1. Sc2Au3Ag (space group P4mm), (1 1 0) surface, 7.4 Å thick layer: GGA-PBEsol workfunction 4.21 eV